Task: estimate the PBE0-D3(BJ)//ωB97X-D3(BJ) result for the gas-phase dissociative ionization e⁻ + Se(NH2)(OiPr) → Se(NH2)⁺ + OiPr + 2 e⁻ (remark: not checked against measurements).
Answer: E_th (thermochemical, 0 K) 10.76 eV

Task: estimate the PBE0-D3(BJ)//ωB97X-D3(BJ) result for the gas-phase dissociative ionization e⁻ + Ga(EtCp)Me2 → Ga(EtCp)Me + CH3⁺ + 2 e⁻ (remark: not checked against measurements).
Answer: E_th (thermochemical, 0 K) 13.05 eV

Task: estimate the ωB97M-V//ωB97X-D3(BJ) result for the gas-phase DEA pathway of SiCl3(NH2) with SiCl3⁻ as the ionic fragment and NH2 as the neutral fragment (remark: not checked against measurements).
Answer: E_th (thermochemical, 0 K) 1.71 eV

Q: What does r2SCAN-D4//ωB97X-D3(BJ) give for the gas-phase dissociative ionization e⁻ + SiFCl2Br → SiFCl2⁺ + Br + 2 e⁻ (remark: not checked against measurements)?
A: The E_th (thermochemical, 0 K) is 12.23 eV.

Task: estimate the PBE0-D3(BJ)//ωB97X-D3(BJ) result for the fragmentation of gaseous C2F3Br into CFBr and CF2⁻ upon electron capture (parent molecule: bromotrifluoroethylene) (remark: not checked against measurements).
Answer: E_th (thermochemical, 0 K) 3.56 eV

Q: What does CCSD(T)//ωB97X-D3(BJ) give for the gas-phase DEA reaction ReOF2 + e⁻ → ReOF + F⁻ (remark: not checked against measurements; some of this molecule's thresholds have a large triples correction)?
A: The E_th (thermochemical, 0 K) is 2.06 eV.

Q: What does r2SCAN-D4//ωB97X-D3(BJ) give for the gas-phase dissociative electron attachment e⁻ + WO2(OMe)2 → WO(OMe)2⁻ + O (remark: not checked against measurements)?
A: The E_th (thermochemical, 0 K) is 6.81 eV.

Task: estimate the r2SCAN-D4//ωB97X-D3(BJ) result for the gas-phase dissociative electron attachment e⁻ + Zr(MeCp)(OMe) → Zr(MeCp)⁻ + OCH3 (remark: not checked against measurements).
Answer: E_th (thermochemical, 0 K) 4.33 eV

Task: estimate the r2SCAN-D4//ωB97X-D3(BJ) result for the gas-phase dissociative electron attachment e⁻ + AsH2Me → AsHMe + H⁻ (remark: not checked against measurements).
Answer: E_th (thermochemical, 0 K) 2.33 eV

Task: estimate the B2GP-PLYP-D3(BJ)//ωB97X-D3(BJ) result for dissociative ionization of gaseous TiF2(OH) by electron impact to give TiF2 + OH⁺ + 2 e⁻ (remark: not checked against measurements).
Answer: E_th (thermochemical, 0 K) 18.11 eV

Q: What does PBE0-D3(BJ)//ωB97X-D3(BJ) give for the gas-phase dissociative ionization e⁻ + GaMeF → GaMe + F⁺ + 2 e⁻ (remark: not checked against measurements)?
A: The E_th (thermochemical, 0 K) is 21.44 eV.

Task: estimate the CCSD(T)//ωB97X-D3(BJ) result for the gas-phase dissociative electron attachment e⁻ + WHF2 → WF2 + H⁻ (remark: not checked against measurements; a ground state's spin is unsure).
Answer: E_th (thermochemical, 0 K) 1.79 eV